Simulation summary

Experiment gives GeTe (R3m) an electron affinity of 4.2 eV (2e+20 carriers per cm³, from Al-Al2O3-GeTe junction, tunnelling). When alpha-germanium(II) telluride (112̄0) (4.2-Å-thick slab) is calculated with HSEsol, the electron affinity is 4.05 eV.

When Mg₃HgS₂Se₂ (112̄0) (P3m1) (4.1-Å-thick slab) is calculated with GGA-PBEsol, the electron affinity is 3.51 eV.

We ran GGA-PBEsol on Al₂CS (112̄0) (R3̄m) (6.4-Å-thick slab) and found that its electron affinity is 4.30 eV.

We ran MS2 on ordered Zr₀.₅Ti₀.₅O₂ (100) (I4̄m2) (5.9-Å-thick slab) and found that its electron affinity is 3.88 eV.

When NaGeNO (100) (Pca2₁) (8.4-Å-thick slab) is calculated with GGA-PBE, the electron affinity is 3.26 eV.

We ran GGA-PBE on ordered Cd₀.₅Hg₀.₅S (100) (Pmn2₁) (4.2-Å-thick slab) and found that its electron affinity is 4.09 eV.

When ordered Si₀.₅Ge₀.₅ (110) (C2/c) (9.9-Å-thick slab passivated with hydrogen) is calculated with AM05, the electron affinity is 3.22 eV.

When AlN (P63mc) is measured, the electron affinity is 1.9 eV. We ran GGA-PBE on B1 aluminium nitride (001) (6.1-Å-thick slab) and found that its electron affinity is 1.72 eV.

We ran GGA-PBE on the (010) facet of hydrophilite (calcium dichloride) (6.5-Å-thick slab) and found that its electron affinity is 2.50 eV.

We ran WC on CdSiN₂ (112̄0) (R3m) (4.7-Å-thick slab) and found that its electron affinity is 4.55 eV.

When ordered GaP₀.₅Sb₀.₅ (112̄0) (R3m) (8.1-Å-thick slab) is calculated with GGA-PBEsol, the electron affinity is 3.93 eV.

We ran GGA-PBEsol on Ba₂RbPCl₂ (112̄0) (P6̄m2) (8.9-Å-thick slab) and found that its electron affinity is 1.83 eV.